| compound | space group | functional | remark | net magnetization [μ_B/atom] |
|---|---|---|---|---|
| calcium gallium oxide Ca2Ga2O5 | Ima2 | DFT (r2SCAN) | - | 0.00 |
| Pb2TeS | R-3m | r2SCAN+rVV10 | - | 0.00 |
| Li4Ni3O16Sb2Sn3 | Cm | r2SCAN+U | - | 0.00 |
| cadmium zinc sulfide CdZn3S4 | P-43m | hybrid DFT (HSE06) | - | 0.00 |
| intermetallic LaMgCu2 | P6_3/mmc | DFT (r2SCAN) | - | 0.00 |
| lithium lanthanum phosphide Li4LaP2 | R-3m | DFT (r2SCAN) | - | 0.00 |
| SrTeO3 | P21/m | DFT (r2SCAN) | - | 0.00 |
| lanthanum rhenium oxide La3Re2O10 | C2/m | DFT (r2SCAN) | the magnetic order is undecided | 0.00 |